Calculated properties

At the MACE-MPA-0 (machine-learned potential) level, a (100)-oriented surface of tetragonal LaScRhSi2 (I-4m2) (8.3 Å thick) shows a surface formation energy of 1.31 J m⁻².
At the BEEF-vdW level, a (100)-oriented surface of monoclinic Sr3Cu2Ga7 (C2/m) (9.1 Å thick) (remark: doubtful: it includes the strain energy of another functional's geometry) shows a surface formation energy of 0.68 J m⁻².
According to DFT-LDA, a (110)-oriented surface of tetragonal Ti4FeZn (P4/mmm) (6.2 Å thick) (remark: doubtful: it includes the strain energy of another functional's geometry) has a surface formation energy of 2.50 J m⁻².
According to DFT (PBEsol), the (110) surface of Sc5GeS4 (I4/m) (11.7 Å film) has a surface formation energy of 0.98 J m⁻².
According to PET-MAD-S 1.6 (machine-learned potential), a (110)-oriented surface of tetragonal Y3Rh2In (P4/mmm) (9.5 Å thick) has a surface formation energy of 1.16 J m⁻².
According to HSE06 hybrid DFT, a (100)-oriented surface of tetragonal LaNiGa3 (I-4m2) (6.3 Å thick) (remark: doubtful: it includes the strain energy of another functional's geometry) has a surface formation energy of 1.12 J m⁻².
According to HSE06 hybrid DFT, a (101)-oriented surface of tetragonal Ca2Ag (I4/mcm) (12.2 Å thick) (remark: doubtful: it includes the strain energy of another functional's geometry) has a surface formation energy of 0.55 J m⁻².
At the MACE-MPA-0 (machine-learned potential) level, the (10-10) surface of Sr3PtGa3Ge2 (P-62m) (6.2 Å film) shows a surface formation energy of 0.65 J m⁻².